Calculated properties

We ran GGA-PBEsol on the (101) surface plane of iron cobalt boride (Fe₂CoB₂) (P4/mbm) (5.0 Å film) and found that its density of states within about 0.2 eV of the Fermi level is 0.901 states/eV per atom, its spin polarisation near the Fermi level is -42.29 % and its largest spin moment on one atom is 2.180 μB.

When the (010) surface plane of strontium silver aluminum silicide (SrAgAl₂Si) (Imm2) (8.8 Å film) is calculated with HSE12s, the density of states within about 0.2 eV of the Fermi level is 0.281 states/eV per atom.

When Mo replacing Cr in lanthanum chromium carbide (La₂Cr₂C₃) (C2/m) (1 in 8) is calculated with mBEEF, the density of states within about 0.4 eV of the Fermi level is 0.635 states/eV per atom.

When the (100) surface plane of Cd₅S₃SeTe (Imm2) (6.4 Å film) is calculated with HSE, the surface energy is 0.35 J/m².

When the (100) surface plane of intermetallic TiNi₂Al₅ (I4/mmm) (7.8 Å film) is calculated with r2SCAN+rVV10, the surface energy is 2.11 J/m².

When the (112̄0) surface plane of intermetallic SrCuBi (P6̄m2) (9.1 Å film) is calculated with HSE, the theoretical smallest direct gap is 0.385 eV.

We ran PET-OMAD-S (machine-learned potential) on zinc tantalum nitride (Zn₂TaN₃) (C2/m) and found that its volume is 10.3 Å³ per atom.

We ran DFT-LDA on the (100) surface of CaRuB (P4/nmm) (9.9 Å film) (remark: doubtful: it includes the strain energy of another functional's geometry) and found that its surface energy is 1.59 J/m².

We ran AM05 on BaCuAs (P213) (remark: doubtful: it includes the strain energy of another functional's geometry) and found that its formation energy is -0.72 eV per atom.

When Sb₄SiSe₈ (F4̄3m) is calculated with r²SCAN, the formation energy is -0.31 eV per atom.

We ran MS0 on Ni₄TeSSe₆ (Cm) and found that its theoretical band gap is 0.00 eV.

When the (010) surface plane of intermetallic AgCuAu₂Sn₂ (Cmme) (19.9 Å film) is calculated with vdW-DF3-opt2 (remark: doubtful: it includes the strain energy of another functional's geometry), the surface energy is 0.81 J/m².

When P replacing Se (next to 3 Pt) in Sn₃PtS₆Se₂ (P3m1) (1 in 6) is calculated with rVV10, the substitution energy is 0.61 eV.

We ran HSE12 on the (010) surface plane of Hg₂Zn₂STe₃ (Cm) (4.3 Å film) (remark: doubtful: it includes the strain energy of another functional's geometry) and found that its surface energy is 0.12 J/m².

We ran r2SCAN-L on the (010) surface of Cs2SiH2F4 (C2/m) (8.8 Å film) (remark: doubtful: it includes the strain energy of another functional's geometry) and found that its surface energy is 0.43 J/m².

When a neutral Ag vacancy (next to 8 Ag and 4 In) in Ag12In3Sn (Fmmm) (32-atom cell, from the pure elements) is calculated with PET-OMat-S (machine-learned potential), the formation energy is 0.41 eV.